Computed values

Pt6Si5 [P2_1/m] by r2SCAN meta-GGA -> theoretical band gap E_g 0.00 eV
LaNb3O6 [P-62m] by r2SCAN meta-GGA -> theoretical band gap E_g 1.53 eV
AgCuAl2S4 [I-4] by HSE06 hybrid DFT -> theoretical band gap E_g 3.04 eV
CaTh(BO3)2 [R-3] by HSE06 hybrid DFT -> theoretical band gap E_g 6.81 eV
RbF [P6_3/mmc] by DD-RSH-CAM with spin-orbit coupling -> theoretical band gap E_g 11.75 eV; vs observed: RbF (rock salt, Fm-3m): band gap 10.3 eV (mostly low-temperature values)
zinc-blende ZnO by HSE06 hybrid DFT -> theoretical band gap E_g 2.41 eV; vs observed: band gap 3.27 eV (zinc blende)
SrGe(BO3)2 [R-3] by HSE06 hybrid DFT -> theoretical band gap E_g 6.55 eV
Tl7ReP8O16F16 [C2/m] by HSE06 hybrid DFT -> theoretical band gap E_g 2.51 eV